* LiAsSe2 [C2/m], (110)-oriented surface, film 21.6 angstroms in thickness: HSE06@PBE (remark: doubtful: the cells may differ in a second way, such as a distortion that only some of them made, so their differences needn't come from the stated change) valence band maximum below the vacuum level 5.3 eV
* MgCd2Te3 [Imm2]: r2SCAN+rVV10 calculated minimum direct energy gap 1.790 eV
* Sr2PdO3 [Immm], (010)-oriented surface, film 7.9 angstroms in thickness: HSE06 hybrid DFT E_vac − E_CBM 2.7 eV
* lanthanum yttrium oxide [P-3m1]: PET-OMAD-S (machine-learned potential) (remark: doubtful: it relaxed to a cell whose proportions differ from the given one's by over 8%) mean atomic volume 15 Å^3/atom
* Al4Se3S [P3m1], aluminum-site zinc (ZnAl) (site 2 of 4), 1 out of 16: vdW-DF-cx (remark: doubtful) total magnetic moment per cell 0.000 μB, maximum local spin moment 0.000 μB
* MgZn3O4 [Cm], (010)-oriented surface, film 4.9 angstroms in thickness: DFT (PBEsol) surface energy σ 1.2 J/m2
* WRu3 [P6_3/mmc], (0001)-oriented surface, film 8.6 angstroms in thickness: rVV10 N(E) within ~0.2 eV of EF 1.040 states/eV per atom
* Hf2Ti2CN3 [R3m]: DFT (PBEsol) heat of formation -1.7 eV/atom
* HfZrCN [Pmn2_1]: DFT (PBE) K0 234 GPa
* W2C [P-31m], Cl substituting for C (site 1 of 2), 1 in 9: AM05 N(E) within ~0.4 eV of EF 0.557 states/eV per atom
* InGa2As3 [Imm2]: PBE+D3(BJ) (remark: doubtful: it includes the strain energy of another functional's geometry) heat of formation -0.2 eV/atom
* Fe2CoNi [I-4m2], (100) surface, 3.5 Å film: DFT (PBEsol) avg. NN distance rNN 2.340 Å, film thickness (nucleus to nucleus) 1.900 Å, smallest interatomic separation 2.320 Å